DFT results

crystal  symmetry  case  functional  remark  result
TaN  P-62m  dissolved Li, rich limits set by the pure elements or spontaneous vacancies, ignoring other compounds  PBEsol on r2SCAN geometries  the same calculation in r2SCAN missed its lab check; may not be converged with the cell's size; this route is in doubt  equilibrium activation energy of diffusion by Ta vacancies, from its most stable site (Ta-rich) 7.64 eV; equilibrium activation energy of diffusion by Ta vacancies, from its most stable site (N-rich) 4.95 eV
TaSi₂  P6₂22  Rh solute, chemical potentials bounded by the elemental phases or spontaneous vacancy formation, competing compounds not considered  RPBE on r2SCAN geometries  the same calculation in r2SCAN missed its lab check; this route is in doubt  equilibrium activation energy of diffusion by Ta vacancies, from its most stable site (Ta-rich) 9.00 eV; equilibrium activation energy of diffusion by Ta vacancies, from its most stable site (Si-rich) 6.63 eV
Ta₂C  P-3m1  Zn solute, chemical potentials bounded by the elemental phases or spontaneous vacancy formation, competing compounds not considered  optB86b-vdW on r2SCAN geometries  the same calculation in r2SCAN missed its lab check  equilibrium activation energy of diffusion by Ta vacancies, from its most stable site (Ta-rich) 8.12 eV; equilibrium activation energy of diffusion by Ta vacancies, from its most stable site (C-rich) 7.13 eV
TaC  Fm-3m  Ir solute, chemical potentials bounded by the elemental phases or spontaneous vacancy formation, competing compounds not considered  optB86b-vdW on r2SCAN geometries  the same calculation in r2SCAN missed its lab check  equilibrium activation energy of diffusion by Ta vacancies, from its most stable site (Ta-rich) 7.45 eV; equilibrium activation energy of diffusion by C vacancies, from its most stable site (Ta-rich) 3.65 eV; equilibrium activation energy of diffusion by Ta vacancies, from its most stable site (C-rich) 6.85 eV; equilibrium activation energy of diffusion by C vacancies, from its most stable site (C-rich) 5.44 eV